Calculated properties

revTPSS run on Al5P2AsSb2 in I-4m2 finished: formation energy per atom = -0.31 eV atom⁻¹
SCAN+rVV10 run on SrPbF6 in Fm-3m finished: formation energy per atom = -2.86 eV atom⁻¹
r2SCAN+D3(BJ) run on K2NaH2F in Cm (remark: doubtful: it includes the strain energy of another functional's geometry) finished: formation energy per atom = -1.17 eV atom⁻¹
DFT (r2SCAN) run on NiMoSi2 in P4/nmm finished: formation energy per atom = -0.48 eV atom⁻¹